DFT results

crystal & theory & stiffness matrix element C$_{11}$ [GPa] & stiffness matrix element C$_{12}$ [GPa] & stiffness matrix element C$_{13}$ [GPa] & stiffness matrix element C$_{33}$ [GPa] & stiffness matrix element C$_{44}$ [GPa] & stiffness matrix element C$_{66}$ [GPa] \\
\hline
ThCr2Si2-type SrCo$_{2}$P$_{2}$ & r2SCAN meta-GGA & 205 & 26.0 & 67.1 & 108 & 46.6 & 67.9 \\